Calculated properties

* gaseous GeCl3(NCO), name: trichloro(isocyanato)germane: G0W0@ωB97X-D3(BJ)//ωB97X-D3(BJ) (remark: not checked against measurements) binding energy of occupied level 11 (counted from the highest, with levels of like energy grouped) 20.4 eV, binding energy of occupied level 12 (counted from the highest, with levels of like energy grouped) 25.7 eV, binding energy of occupied level 13 (counted from the highest, with levels of like energy grouped) 26.9 eV, binding energy of occupied level 14 (counted from the highest, with levels of like energy grouped) 29.6 eV, binding energy of occupied level 15 (counted from the highest, with levels of like energy grouped) 34.7 eV
* gaseous SiFCl2I, name: dichlorofluoroiodosilane: G0W0@ωB97X-D3(BJ)//ωB97X-D3(BJ) (remark: not checked against measurements) binding energy of occupied level 11 (counted from the highest, with levels of like energy grouped) 22.1 eV, binding energy of occupied level 12 (counted from the highest, with levels of like energy grouped) 25.9 eV, binding energy of occupied level 13 (counted from the highest, with levels of like energy grouped) 26.6 eV, binding energy of occupied level 14 (counted from the highest, with levels of like energy grouped) 38.0 eV
* gaseous GeMe3Et, name: ethyltrimethylgermane: G0W0@ωB97X-D3(BJ)//ωB97X-D3(BJ) (remark: not checked against measurements) binding energy of occupied level 11 (counted from the highest, with levels of like energy grouped) 20.1 eV, binding energy of occupied level 12 (counted from the highest, with levels of like energy grouped) 21.9 eV, binding energy of occupied level 13 (counted from the highest, with levels of like energy grouped) 22.7 eV, binding energy of occupied level 14 (counted from the highest, with levels of like energy grouped) 24.0 eV
* gaseous BMe3(PMe3), name: trimethyl(trimethylphosphine)boron: G0W0@ωB97X-D3(BJ)//ωB97X-D3(BJ) (remark: not checked against measurements) binding energy of occupied level 11 (counted from the highest, with levels of like energy grouped) 20.9 eV, binding energy of occupied level 12 (counted from the highest, with levels of like energy grouped) 22.1 eV, binding energy of occupied level 13 (counted from the highest, with levels of like energy grouped) 23.1 eV, binding energy of occupied level 14 (counted from the highest, with levels of like energy grouped) 25.0 eV